Simulation summary

harmonic transition-state theory on optB88-vdW//rev-vdW-DF2 gives the reaction CCHCHC(C)C* → CCHCHCC* + C* on Ir(211) (remark: the same calculation in rev-vdW-DF2 missed its lab check on barriers) a decadic logarithm of the forward rate coefficient in s⁻¹ at 200 °C of -2.2, a decadic logarithm of the forward rate coefficient in s⁻¹ at 300 °C of 0.6, a decadic logarithm of the forward rate coefficient in s⁻¹ at 400 °C of 2.6 and a log10 of the site-normalized backward rate constant in s⁻¹ at unit coverages, 300 °C of 0.8.

ωB97X-D3(BJ) gives gaseous YCl2I⁺ (doublet, cation of: dichloroiodoyttrium) an E_ZPE of 0.075 eV.

DFT-r2SCAN predicts that La on Si's site in TiSi2 in Fddd has a La Bader charge of 0.58 e, a La site moment, m(La) of 0.0 Bohr magnetons, a relaxation volume ΔV_rel of 17.1 Å3, a shortest La-Ti interatomic distance of 2.68 angstrom and a shortest La-Si interatomic distance of 2.82 angstrom.

DFT-r2SCAN predicts that C on S's site in 2H-MoS2 in P63/mmc (2H polytype, at the measured lattice, charge 0, C3v symmetry, atom: the defect's C, with 3 Mo as neighbours) has an Einstein frequency along the stiffest axis (all other atoms fixed) of 605 cm^-1, a second-highest vibrational wavenumber from the single-atom partial Hessian (all other atoms frozen) of 597 cm^-1 and a lowest principal Einstein frequency of the atom with the rest of the lattice held fixed of 569 cm^-1.